Q: What does DFT (r2SCAN) give for an added Ti atom in HfB2 (P6/mmm) (having taken the site of one B, which it pushed off)?
A: The Ti magnetic moment is 0 μB, the relaxation volume is 29.8 Å3 and the nearest Ti–B separation is 1.99 Å.

Task: estimate the PBEsol on r2SCAN geometries result for Ti migration by the vacancy mechanism in Ag (Fm-3m) (on Ag's site, paired with a vacancy of Ag).
Answer: magnetic moment of Ti in the lowest-energy state 0 μB